non-crystalline In–Ga–Zn oxide with [In]:[Ga]:[Zn] = 1:3:2, O atom (bonded to 1 In and 2 Ga; 2.95 Å from the defect) at an O vacancy holding one H (charge -1; as H on metal; the missing O was bonded to 2 In, 1 Ga and 1 Zn; nearest metals Ga at 1.8 Å, In at 1.9 Å, Zn at 2.6 Å, In at 3.0 Å and Ga at 3.6 Å); HSE06 on r2SCAN geometries (remark: such values missed their lab check; a learned potential made the glass; it may ionize in a larger cell; metals trap two of the electrons, and in HSE06 such forms are almost never as stable as charge +1); NQCC C_Q for ¹⁷O: 4.73 MHz
gaseous RhHCpCl; ωB97X-D3(BJ); net dipole moment: 6.14 D